With r2SCAN+rVV10, we obtain for an undercoordinated Si atom with three C neighbours near the interface of 4H-SiC/SiO2 on the polar faces of the 4H-SiC (0.8 Å into the 4H-SiC from interface 1, the Si face, (0001), of 4H-SiC against SiO2, total charge 0, reaction: Si• + H2S → Si-SH + H) (remark: one path at one site in one model; the end is hardly a minimum; not checked against measurements) a ΔEFS vs. DB⁰ + H2S(g) of 1.79 eV.

With r2SCAN+rVV10, we obtain for the •Si≡Si3 defect near the HfSiO4/Si(001) interface (0.6 Å into the Si from interface 1, the upper (001) face of Si against HfSiO4, total charge 0, reaction: Si• + H2S → Si-SH + H) (remark: one path at one site in one model; the released atom ends up bonded, not free; an end point may not be fully relaxed; not checked against measurements) a ΔEFS vs. DB⁰ + H2S(g) of 0.22 eV.